surface reaction CHC(C)OH_ads → CHC(C)O_ads + H_ads on single-crystal Cu(111)
functional: harmonic transition-state theory on r2SCAN+rVV10//rev-vdW-DF2
remark: the same calculation in rev-vdW-DF2 missed its lab check on barriers
200 °C forward rate constant, log10(k/s⁻¹): -3.3
300 °C forward rate constant, log10(k/s⁻¹): -0.4
400 °C forward rate constant, log10(k/s⁻¹): 1.7
common logarithm of the rate constant of the back reaction in s⁻¹ per site, at 300 °C and unit coverages: 4.3

amorphous HfO2 with 6.7 OH per nm², (cyclopentadienyl)tris(dimethylamido)hafnium adsorbed on a full inhibitor layer of bis(dimethylamino)dimethylsilane (bound by SiMe2(NMe2)2 + H* → SiC4H12N* + C2H7N; 1.7 per nm²), less one molecule per cell,, 1.19 nm² cell
functional: ωB97M-V//r2SCAN+rVV10
remark: not checked against measurements; one patch of a glass that a learned potential made
molecular E_ads, negative for exothermic adsorption: -1.58 eV

amorphous-phase InGaZnO4, Ga atom (bonded to 4 O; 3.55 Å from the defect) at an O vacancy holding two H (charge 0; as two H on metals; the missing O was bonded to 1 In and 2 Ga; nearest metals Ga at 2.0 Å, Ga at 2.0 Å, In at 2.4 Å, Zn at 2.9 Å and Zn at 3.0 Å)
functional: r²SCAN
remark: not checked against measurements; a learned potential made the glass; with the core hole its sign may differ
ΔE_B(Ga 1s, initial state) with respect to the pristine-film Ga average: -0.03 eV
Ga 1s binding energy shift in the initial-state approximation, relative to the same atom without the defect: 0.03 eV

decomposition of adsorbed CH3C(O)2CHC(CH3)O to adsorbed CH3C(CH)O and adsorbed CH3C(O)O on the Ir(211) surface
functional: harmonic transition-state theory on r2SCAN+rVV10//rev-vdW-DF2
remark: the same calculation in rev-vdW-DF2 missed its lab check on barriers
200 °C forward rate constant, log10(k/s⁻¹): 10.4
300 °C forward rate constant, log10(k/s⁻¹): 11.0
400 °C forward rate constant, log10(k/s⁻¹): 11.3
common logarithm of the rate constant of the back reaction in s⁻¹ per site, at 300 °C and unit coverages: -7.2

F⁻ attack on B(OH)2–OSi(OH)3 with B–O bond rupture in water (molecular model of borosilicate glass), 3 additional explicit H₂O, etchant at 1 mol L⁻¹, alternative pathway (associative) rather than the lowest found
functional: ωB97M-V/C-PCM//B3LYP-D4
remark: this method missed its lab check
free energy of activation ΔG_act (25 °C, max. rise from reactants or any prior minimum): 81.0 kJ/mol

isolated system of one neutral oxygen atom and one neutral cobalt atom, lowest of the calculated electronic states
functional: scalar-relativistic r2SCAN
highest occupied one-electron energy level at an internuclear separation of 0.125 Å: -6.39 eV
highest occupied one-electron energy level at an internuclear separation of 0.15 Å: -5.84 eV
highest occupied one-electron energy level at an internuclear separation of 0.2 Å: -5.09 eV
highest occupied one-electron energy level at an internuclear separation of 0.25 Å: -5.11 eV
highest occupied one-electron energy level at an internuclear separation of 0.3 Å: -5.33 eV
highest occupied one-electron energy level at an internuclear separation of 0.35 Å: -5.56 eV

isolated system of one neutral fluorine atom and one neutral chromium atom, state: lowest found, energy reference: free atoms
functional: scalar-relativistic ωB97M-V
remark: not checked against measurements
pair interaction energy at an interatomic distance of 0.9 Å: 47.71 eV
pair interaction energy at an interatomic distance of 1 Å: 28.47 eV
pair interaction energy at an interatomic distance of 1.1 Å: 16.07 eV
pair interaction energy at an interatomic distance of 1.2 Å: 7.673 eV
pair interaction energy at an interatomic distance of 1.3 Å: 2.044 eV
pair interaction energy at an interatomic distance of 1.4 Å: -1.403 eV

TiCl4 adsorbed on hydroxylated rutile SnO2(110), with 4.7 terminal OH and 4.7 bridging OH per nm², coverage 0.78 per nm², intact
functional: r2SCAN+rVV10
shortest Ti-O bond length between adsorbate and surface: 2.11 Å
shortest H···Cl hydrogen-bond distance (surface O-H donor): 2.06 Å
largest adsorption-induced change in Ti-Cl bond length: 0.321 Å

gaseous MoH2(CH3)Cp
functional: r2SCAN-D4//ωB97X-D3(BJ)
E(triplet) − E(singlet): 24.5 kJ/mol

a free-standing (111) film of 3 cation layers cut from polar orthorhombic (Pca21) ZrO2, polar axis c, in-plane lattice relaxed, with areas as cut, bare, faces named by its polarization as cut
functional: r2SCAN+rVV10
remark: not checked against measurements; the film left that phase as it relaxed, and what it became depends on the search
mean cation–anion bond length in cation layer 1 (numbered from the positively polarized face): 2.157 Å
mean cation–anion bond length in cation layer 2 (numbered from the positively polarized face): 2.142 Å
mean cation–anion bond length in cation layer 3 (numbered from the positively polarized face): 2.157 Å

Cl atom transfer from adsorbed SiH3Cl to the Si-terminated C54-TiSi2(111) surface, leaving SiH3*
functional: RPBE//rev-vdW-DF2
remark: not checked against measurements; a pose with a barely broken bond is lower
reaction energy at infinite separation of the adsorbed species: -0.11 eV

C in Fd-3m, under uniaxial tension along [111], all other stress components relaxed
functional: r²SCAN
stiffness of the softest long-wavelength acoustic mode at a tensile strain of 12.5%: 41.6 GPa